Computed values

Within hybrid DFT (HSE06), Cu(IO$_{3}$)$_{2}$ (space group P2$_{1}$/m, #11) is found to have a calculated band gap of 3.45 eV.
Within hybrid DFT (HSE06), TlMnGeSe$_{3}$ (space group P2$_{1}$/m, #11) is found to have a calculated band gap of 0.00 eV.
CuOsO$_{4}$ (space group P2/c, #13) was studied in hybrid DFT (HSE06), where its calculated band gap equals 0.06 eV.
In the lab, VO2 (P21/c) shows a band gap of 0.7 eV (300 K). Within hybrid DFT (HSE06), paramontroseite VO$_{2}$ is found to have a calculated band gap of 2.38 eV.
Ba$_{2}$GdRuO$_{6}$ (space group Fm$\bar{3}$m, #225) was studied in hybrid DFT (HSE06), where its calculated band gap equals 2.19 eV.
Within hybrid DFT (HSE06), C$_{16}$H$_{15}$N$_{3}$OS (space group P$\bar{1}$, #2) is found to have a calculated band gap of 4.45 eV.
Within hybrid DFT (HSE06), NiInTeO6 (space group P42nm) is found to have a calculated band gap of 1.68 eV.
Within hybrid DFT (HSE06), Ce(IO3)2F2 (space group Pna21) is found to have a calculated band gap of 2.83 eV.
KCuUSe$_{3}$ (space group Cmcm, #63) was studied in hybrid DFT (HSE06), where its calculated band gap equals 2.07 eV.
Within hybrid DFT (HSE06), NaCu2RuCl8 (space group P-1) is found to have a calculated band gap of 0.72 eV.
La$_{4}$AgAuN (space group Cmcm, #63) was studied in DFT (r2SCAN), where its calculated band gap equals 0.00 eV.
AuScOSe (space group P222$_{1}$, #17) was studied in hybrid DFT (HSE06), where its calculated band gap equals 2.16 eV.
Within hybrid DFT (HSE06), Rb12PaO7 (space group R-3) is found to have a calculated band gap of 0.00 eV.
Within hybrid DFT (HSE06), Tl$_{2}$CeP$_{2}$S$_{7}$ (space group P2$_{1}$/c, #14) is found to have a calculated band gap of 3.13 eV.
Within r2SCAN+rVV10, Np(HPO$_{3}$)$_{2}$ (space group C2/m, #12) is found to have a calculated band gap of 1.53 eV.
Within hybrid DFT (HSE06), BiPdO3 (space group P21/m) is found to have a calculated band gap of 1.42 eV.